Computed values

According to r2SCAN meta-GGA, the (010) face of TmPdSn (space group #62) has a work function of 4.00 eV.

When ZnS (F-43m) is measured, the band gap is 3.7 eV (sphalerite, 0 K). At the G₀W₀@r²SCAN level, zinc-blende ZnS (space group F-43m) shows a least direct gap by G0W0 from r2SCAN of 3.73 eV and an excess of the least direct gap over the band gap by G0W0 from r2SCAN of 0.00 eV.

At the r²SCAN+rVV10, from the Fermi surface level, Li₅Ir₄F (space group #194) shows a mean plasma frequency of 6.69 eV.

At the r²SCAN with the gap of HSE06, with independent particles level, BaBi₃O₄SeI (space group #129) (gap: HSE06) shows a thickness for an optical density of 3 at 193 nm of 62 nm, a film's refractive index n at 193 nm of 1.85 and a film's extinction coefficient k at 193 nm of 1.73.

At the r²SCAN0 level, CsAlO₂ (space group #139) shows a magnetic moment of 0.00 μB/atom.

At the r²SCAN+rVV10 level, AgIn (space group #221) shows a plasma frequency along a of 9.11 eV, a plasma frequency along b of 9.11 eV, a plasma frequency along c of 9.11 eV and a highest plasma frequency of any direction of 9.11 eV.

According to B3LYP, Ti3SnO8 (space group C2/m) has a calculated least direct gap of 4.58 eV, a calculated band gap with spin-orbit coupling of 4.54 eV, a density of 4.04 g/cm³ and an energy above competing phases of 100 meV/atom.

According to r2SCAN meta-GGA, the (001) face of HfCu (space group #129) has a surface energy of 1.81 J/m2.

At the r2SCAN meta-GGA level, La₃Ga₃Al₂SnO₁₄ (space group #150) shows a lattice thermal conductivity along a at 300 K by the Boltzmann equation in r2SCAN of 1.10 W/(m K), a lattice thermal conductivity along b at 300 K by the Boltzmann equation in r2SCAN of 1.10 W/(m K), a lattice thermal conductivity along c at 300 K by the Boltzmann equation in r2SCAN of 1.79 W/(m K), a free path beyond which half of the heat is carried at 300 K by the Boltzmann equation in r2SCAN of 1.5 nm, a mean lattice thermal conductivity with one isotope of each element at 300 K by the Boltzmann equation in r2SCAN of 1.34 W/(m K) and a share of the heat-carrying phonons' scattering that is by four-phonon collisions at 300 K by the Boltzmann equation in r2SCAN of 21.0 %.

According to DFT (PBEsol), the (112̄1) face of Nb₄BAs₃ (space group #194) has a surface energy of 2.59 J/m2.

According to r2SCAN meta-GGA, the (110) face of Rb₃Au₇ (space group #65) has a surface energy of 0.41 J/m2.

At the r²SCAN+rVV10 level, Ga₄(O₂)F₁₀ (space group #12) shows a density of 4.50 g/cm³, an energy above competing phases of 158 meV/atom and a cohesive energy of 4.19 eV/atom.

At the r²SCAN+U level, Cu₂InMoO₄ (space group #166) shows a density of 6.23 g/cm³ and an energy above competing phases of 68 meV/atom.

According to Boltzmann equation in r²SCAN, LuCuO₂ (space group #194) (temperature: 300) has a mean lattice thermal conductivity at 300 K by the Boltzmann equation in r2SCAN of 21.03 W/(m K), a lattice thermal conductivity in r2SCAN at 300 K in the worst direction of 20.0 W/(m K), a ratio of the best direction's lattice thermal conductivity to the worst's at 300 K by the Boltzmann equation in r2SCAN of 1.15, a mean width of the phonons, as a share of their frequency, at 300 K by the Boltzmann equation in r2SCAN of 1.48 % and a share of the lattice thermal conductivity that is tunnelling between modes at 300 K by the Boltzmann equation in r2SCAN of 0.61 %.

According to r2SCAN meta-GGA, LuAlO3 (space group P63cm) has a magnetic moment of 0.00 μB/atom.

According to rev-vdW-DF2, BaCa₂Bi₃ (space group #193) has a magnetic moment of 0.00 μB/atom.